First-principles data

At the r2SCAN+rVV10 level, K3Sc4Te8 (P63/mmc) shows a magnetization M of 0.00 μ_B/atom.
At the DFT (PBEsol) level, HfTiCN (R-3m) shows a magnetization M of 0.00 μ_B/atom.
According to DFT-LDA, LaPt3Se4 (Pm-3n) has a magnetization M of 0.00 μ_B/atom.
At the r2SCAN+rVV10 level, Cs2HgSiTe4 (#2) shows a magnetization M of 0.00 μ_B/atom.
According to DFT (r2SCAN), AlPt4Zn11 (#111) has a magnetization M of 0.00 μ_B/atom.
According to hybrid DFT (HSE06), Ca4Ga6O14 (#36) has a magnetization M of 0.00 μ_B/atom.
According to HSEsol, Ba24Mo8O47S (#1) has a magnetization M of 0.00 μ_B/atom.
At the HSEsol level, OS5Te24Zn30 (#1) shows a magnetization M of 0.00 μ_B/atom.
At the r2SCAN+rVV10 level, tetragonal inverse spinel magnesium orthostannate shows a magnetization M of 0.00 μ_B/atom.
At the DFT (r2SCAN) level, InMo(PO4)3 (R-3) shows a magnetization M of 0.00 μ_B/atom.
At the DFT (r2SCAN) level, Nb4P5Si3 (#111) shows a magnetization M of 0.00 μ_B/atom.
At the r2SCAN+U level, O3-lithium chromite shows a magnetization M of 0.00 μ_B/atom.